| crystal | functional | atoms swapped into the seed [%] |
|---|---|---|
| Al/Al(100) (ε = −2%, T = 540 K, F = 100 ML/s) | PBE hop and exchange barriers with kinetic Monte Carlo | 0.0 |